{"formula": "single Si atom adsorbed on the distorted bare (100) surface of cubic TaN", "xc": "rev-vdW-DF2", "remark": "not checked against measurements; the adatom is metastable, as it's lower once it enters or rearranges the surface; a soft, vacancy-free slab, unlike the real crystal", "adsorption energy relative to the free atom (negative = bound) [eV]": -4.413}